* BaYAgSe3 (Cmcm): r2SCAN+rVV10, averaged at 300 K avg. mh* 0.65 m₀
* La2GeI2 (R-3m): r2SCAN+D4 frequency of the softest optical mode at the Brillouin-zone center 53 cm-1, highest zone-centre vibrational frequency including the LO shift 193 cm-1, average polar-mode frequency ⟨ω⟩ 100 cm-1
* LiPdCuAu (P4/nmm, tetragonal): r2SCAN D_calc 11.14 g/cm^3, energy relative to the most stable decomposition products 36 meV per atom, energy of cohesion 3.56 eV per atom, electronic density of states at the Fermi level N(EF) 0.24 per eV per atom
* Sr2FeH6 (Fm-3m, cubic): r2SCAN D_calc 3.88 g/cm^3, energy relative to the most stable decomposition products -140 meV per atom, energy of cohesion 3.05 eV per atom
* SrCaGa2Si2 (P-6m2): r2SCAN integrated solar absorptance A_sol of an optically flat surface 56 %, localized surface plasmon resonance quality factor −ε1/ε2 at 555 nm 0.00, optical reflectivity at a wavelength of 555 nm 38 %, light transmittance τv of a layer of thickness 10 nm under daylight illumination 33 %, polarization contrast in reflectance at 555 nm 23 points, second-highest principal plasma energy divided by the highest 0.93
* HfSnTe4 (Cmc21, orthorhombic): HSE06+D3 theoretical E_gap 0.44 eV
* Sc2Mo2AlC2N (P63/mmc, hexagonal): r2SCAN rms Fermi velocity 2.12 10⁵ m/s
* TiRh2 (Pnma, orthorhombic): r2SCAN magnetic moment 0.00 μB per atom